First-principles data

Q: What does GGA-PBEsol give for YIn₂Ga₂As₅ [Immm]?
A: The average DOS within approximately ±0.2 eV of the Fermi level is 0.517 states/eV per atom.

Q: What does WC give for Mg₃YTe₄ [Cmmm]?
A: The average DOS within approximately ±0.2 eV of the Fermi level is 0.378 states/eV per atom.